At the r2SCAN+rVV10 fit to orders, mean field level, Mn₂TiO₆ (space group No. 1) (transition: Curie) shows a MFA Curie temperature from a fit to different magnetic orderings of 115 K. According to r2SCAN+rVV10 fit to orders, mean field, LuCrSe3 (space group R3c) (transition: Curie) has a MFA Curie temperature from a fit to different magnetic orderings of 123 K. According to r2SCAN+U fit to orders, mean field, CoCrF6 (space group P-1) (transition: Curie) has a MFA Curie temperature from a fit to different magnetic orderings of 282 K. At the r2SCAN+U fit to orders, mean field level, NaCrF6 (space group R-3) shows a MFA Curie temperature from a fit to different magnetic orderings of 5 K. At the r2SCAN+rVV10 fit to orders, mean field level, GaCrSe3 (space group P-3m1) shows a MFA Curie temperature from a fit to different magnetic orderings of 504 K. According to r2SCAN+U fit to orders, mean field, VTcF₆ (space group No. 148) (transition: Curie) has a MFA Curie temperature from a fit to different magnetic orderings of 415 K. According to r2SCAN+U fit to orders, mean field, MnPdF4 (space group Pmmm) (transition: Curie) has a MFA Curie temperature from a fit to different magnetic orderings of 351 K. According to r2SCAN+U fit to orders, mean field, Cs₂VO₃ (space group No. 63) (transition: Curie) has a MFA Curie temperature from a fit to different magnetic orderings of 127 K. According to r2SCAN+rVV10 fit to orders, mean field, Mn2VBr6 (space group P2/m) (transition: Curie) has a MFA Curie temperature from a fit to different magnetic orderings of 55 K. At the r2SCAN+U fit to orders, mean field level, TiVF₆ (space group No. 149) shows a MFA Curie temperature from a fit to different magnetic orderings of 112 K. According to r2SCAN+U fit to orders, mean field, RbPdCrF6 (space group Pnma) has a MFA Curie temperature from a fit to different magnetic orderings of 123 K. According to r2SCAN+U+rVV10 fit to orders, mean field, CsCrBrCl₂ (space group No. 127) has a MFA Curie temperature from a fit to different magnetic orderings of 319 K. According to r2SCAN+U fit to orders, mean field, Ac2NiMnO6 (space group I4/m) has a MFA Curie temperature from a fit to different magnetic orderings of 495 K. At the r2SCAN+U fit to orders level, PbMn₁₉O₂₀ (space group No. 82) (transition: Curie) shows a MFA Curie temperature from a fit to different magnetic orderings of 408 K and a Weiss temperature θ from a fit to spin-configuration energies of -1053 K. At the r2SCAN+rVV10 fit to orders, mean field level, LiCrVSe₃ (space group No. 148) (transition: Curie) shows a MFA Curie temperature from a fit to different magnetic orderings of 308 K. According to r2SCAN+U fit to orders, iron(III) fluoride (FeF₃) (space group No. 155) (transition: Curie) has a MFA Curie temperature from a fit to different magnetic orderings of 577 K, a Weiss temperature θ from a fit to spin-configuration energies of -516 K, a width of the magnon spectrum from mapping the energies of magnetic orders onto a spin model of 69 meV and a spin-wave stiffness D from energy mapping of 541 meV Å². Experimentally, FeF3 (rhombohedral, R-3c) has a Curie-Weiss temperature of -610 K (single crystal). At the r2SCAN+U fit to orders, mean field level, lanthanum manganite (LaMnO₃) (space group No. 14) shows a MFA Curie temperature from a fit to different magnetic orderings of 858 K. According to r2SCAN+rVV10 fit to orders, mean field, Cs2CrI4 (space group Cmce) has a MFA Curie temperature from a fit to different magnetic orderings of 675 K. At the r2SCAN fit to orders, mean field level, vanadium(III) oxyfluoride (VOF) (space group No. 92) (transition: Curie) shows a MFA Curie temperature from a fit to different magnetic orderings of 285 K. According to r2SCAN+U fit to orders, FeMoO₃ (space group No. 62) (transition: Curie) has a MFA Curie temperature from a fit to different magnetic orderings of 329 K. According to r2SCAN+U fit to orders, mean field, MnReCl₆ (space group No. 146) (transition: Curie) has a MFA Curie temperature from a fit to different magnetic orderings of 237 K. According to r2SCAN+U fit to orders, NiMn₇O₁₂ (space group No. 15) (transition: Curie) has a MFA Curie temperature from a fit to different magnetic orderings of 273 K, a Weiss temperature θ from a fit to spin-configuration energies of 192 K, a width of the magnon spectrum from mapping the energies of magnetic orders onto a spin model of 99 meV and a spin-wave stiffness D from energy mapping of 30 meV Å². According to r2SCAN+U fit to orders, mean field, FeF2 (space group C2/m) (transition: Curie) has a MFA Curie temperature from a fit to different magnetic orderings of 69 K. At the r2SCAN+U fit to orders, mean field level, lanthanum cobalt manganite (La₂CoMnO₆) (space group No. 14) (transition: Curie) shows a MFA Curie temperature from a fit to different magnetic orderings of 380 K. According to r2SCAN+U fit to orders, mean field, CoMnF6 (space group P-1) (transition: Curie) has a MFA Curie temperature from a fit to different magnetic orderings of 375 K.